Calculated properties

Formula  Space group  Method  Remark  ΔH_mix relative to AlBNP (P-6m2) and AlBNSb (P-6m2) [meV/atom]
Al3B3N3Sb2P  P-62m  PET-OMAD-S (machine-learned potential)  doubtful: it includes the strain energy of another functional's geometry  -48.19